Calculated properties

With HSE06, on the structure from r2SCAN, we obtain for TlAsF4 (P21/m, no. 11) a HSE06 electronic dielectric constant of 2.69.

With HSE06, on the structure from r2SCAN, we obtain for calcite-type cadmium(II) carbonate a HSE06 electronic dielectric constant of 2.99.

With HSE06, on the structure from r2SCAN, we obtain for Cd(SCN)2 (C2/m) a HSE06 electronic dielectric constant of 3.23.

With HSE06, on the structure from r2SCAN, we obtain for beryllium aluminium oxide (R32, no. 155) a HSE06 electronic dielectric constant of 2.21.

With HSE06, on the structure from r2SCAN, we obtain for NaGa(SeO3)2 (Pnma, no. 62) a HSE06 electronic dielectric constant of 3.21.

With HSE06, on the structure from r2SCAN, we obtain for CaLaO(BO3) (Pnma) a HSE06 electronic dielectric constant of 3.02.

Calculations on Rb3TaO4 (I-42m) with HSE06, on the structure from r2SCAN yield a HSE06 electronic dielectric constant of 2.48.

Calculations on Y2CSe (R-3m) with HSE06, on the structure from r2SCAN yield a HSE06 electronic dielectric constant of 11.35.

Calculations on silver rhodanide (P63mc, no. 186) with HSE06, on the structure from r2SCAN yield a HSE06 electronic dielectric constant of 3.15.

Calculations on eringaite (calcium scandium silicate) with HSE06, on the structure from r2SCAN yield a HSE06 electronic dielectric constant of 3.17.

Calculations on CsHf(OH)5 (Cm, no. 8) with HSE06, on the structure from r2SCAN yield a HSE06 electronic dielectric constant of 2.78.

Calculations on Li3La7(BO3)8 (P1, no. 1) with HSE06, on the structure from r2SCAN yield a HSE06 electronic dielectric constant of 3.27.